monolayer SnSiTe2 in the SnS structure, Si and Te on top, Sn and Te at the bottom (initialized with a polar distortion and relaxed) was studied in DFT (PBEsol) (remark: not checked against measurements; another form is lower than the polar one), where its armchair-direction cell parameter equals 4.448 Å, its lattice period along the zigzag axis equals 4.267 Å, its vertical distance between the topmost and bottommost atoms equals 2.95 Å, its polar cation displacement along the armchair direction equals 0.272 Å, its in-plane component of the 2D polarization equals 300 pC/m and its voltage of the top-side vacuum with respect to the bottom-side vacuum equals -0.474 V.

an SnS-type monolayer of SiS (relaxed from a polar start) was studied in r2SCAN+rVV10 (remark: not checked against measurements; another form is lower than the polar one), where its armchair-direction cell parameter equals 4.727 Å, its lattice period along the zigzag axis equals 3.325 Å, its vertical distance between the topmost and bottommost atoms equals 2.51 Å and its polar cation displacement along the armchair direction equals 0.844 Å.

Within DFT (r2SCAN), an SnS-type monolayer of GeTe (relaxed from a polar start) (remark: not checked against measurements; another form is lower than the polar one) is found to have an armchair-direction cell parameter of 4.517 Å, a lattice period along the zigzag axis of 4.179 Å, a vertical distance between the topmost and bottommost atoms of 2.91 Å, a polar cation displacement along the armchair direction of 0.393 Å, an in-plane component of the 2D polarization of 407 pC/m and a cation effective charge over the full polar displacement of 6.1 e.